With r2SCAN on r2SCAN+rVV10 geometries, we obtain for a surface Ru atom (bonded to 3 H and 9 Ru, and to Cl of the adsorbate; 0.1 Å above the adsorbate-free surface's top heavy atom) beside reacted Cl2 (split into 2 × Cl (on Ru)) on H-covered Ru(0001) (θ = 1 ML, fcc sites) (0.99 nm⁻² coverage) (remark: other products may be lower) a net Bader charge of the ruthenium atom in the ground state of 0.32 e and a Bader charge on Ru in the core-hole state, including the charge of the hole of -0.01 e.